Calculated properties

Formula  Space group  Case  Method  Remark  Result
cubic Al  No. 225  W randomly substituted for Al, defect-to-lattice-site ratio 12.0:100, frozen ions, orientationally averaged  PBEsol + Kubo-Greenwood  -  electrical resistivity in the T → 0 limit 87.2 μΩ·cm; ρ_res/c (c = defect concentration) 7.3 μΩ cm per % of sites
monoclinic AlCu  No. 12  F randomly substituted for Cu, 12% of Cu sites, equivalent to 6.0 per 100 total lattice sites, no thermal vibrations, isotropic average  r²SCAN + Kubo-Greenwood on PBEsol geometries  many defects may have changed form on relaxing  electrical resistivity in the T → 0 limit 68.8 μΩ·cm; ρ_res/c (c = defect concentration) 11 μΩ cm per % of sites
NiAl  Pm-3m  randomly placed Ta atoms on Al sites, 11.8 per 100 lattice sites, or 24% of the Al sites, begun with parallel moments, atoms at rest, averaged over directions, two spin channels in parallel  PBEsol + Kubo-Greenwood  spin mixing could raise it  electrical resistivity in the T → 0 limit 108 μΩ·cm; ρ_res/c (c = defect concentration) 9.2 μΩ cm per % of sites
hexagonal Ru  No. 194  Mg randomly substituted for Ru, defect-to-lattice-site ratio 12.0:100, frozen ions, orientationally averaged  LDA + Kubo-Greenwood on PBEsol geometries  -  electrical resistivity in the T → 0 limit 64.8 μΩ·cm; ρ_res/c (c = defect concentration) 5.4 μΩ cm per % of sites
orthorhombic RhSi  No. 62  Rh randomly substituted for Si, 24% of Si sites, equivalent to 12.0 per 100 total lattice sites, no thermal vibrations, isotropic average  LDA + Kubo-Greenwood on PBEsol geometries  may be somewhat high, as the method gives the perfect crystal a resistivity too; the host has few or slow carriers, so it may be off severalfold; the lattice partly rebuilt itself on relaxing; a cell changed shape, which a film might not allow; not fully relaxed  electrical resistivity in the T → 0 limit 177 μΩ·cm; ρ_res/c (c = defect concentration) 15 μΩ cm per % of sites
orthorhombic NiSi  No. 62  Sb randomly substituted for Si, 6% of Si sites, equivalent to 3.1 per 100 total lattice sites, no thermal vibrations, isotropic average  r²SCAN + Kubo-Greenwood on PBEsol geometries  over 15% unsure, as the sampled cells differ; the extrapolation to zero broadening is over 20% unsure  electrical resistivity in the T → 0 limit 7.7 μΩ·cm; ρ_res/c (c = defect concentration) 2.5 μΩ cm per % of sites
orthorhombic Si₂Ti  No. 70  F randomly substituted for Si, 9% of Si sites, equivalent to 6.2 per 100 total lattice sites, no thermal vibrations, isotropic average  r²SCAN + Kubo-Greenwood on PBEsol geometries  many defects may have changed form on relaxing  electrical resistivity in the T → 0 limit 142 μΩ·cm; ρ_res/c (c = defect concentration) 23 μΩ cm per % of sites
cubic Ta  No. 229  Sn randomly substituted for Ta, defect-to-lattice-site ratio 6.0:100, frozen ions, orientationally averaged  LDA + Kubo-Greenwood on PBEsol geometries  -  electrical resistivity in the T → 0 limit 39.6 μΩ·cm; ρ_res/c (c = defect concentration) 6.6 μΩ cm per % of sites
amorphous solid Ru₅₄Al₃₆N₁₀  -  quenched from the liquid, stationary atoms  PBEsol + Kubo-Greenwood  the same calculation in r2SCAN missed its lab check on glasses; a learned potential made the glass  residual (temperature-independent) part of the resistivity 194 μΩ·cm
cubic Mo  No. 229  Hf randomly substituted for Mo, defect-to-lattice-site ratio 3.0:100, frozen ions, orientationally averaged  r²SCAN + Kubo-Greenwood on PBEsol geometries  -  electrical resistivity in the T → 0 limit 4.3 μΩ·cm; ρ_res/c (c = defect concentration) 1.4 μΩ cm per % of sites
cubic CoSi₂  No. 225  Pd randomly substituted for Co, 36% of Co sites, equivalent to 12.1 per 100 total lattice sites, no thermal vibrations, isotropic average  PBEsol + Kubo-Greenwood  the extrapolation to zero broadening is over 20% unsure  electrical resistivity in the T → 0 limit 14.6 μΩ·cm; ρ_res/c (c = defect concentration) 1.2 μΩ cm per % of sites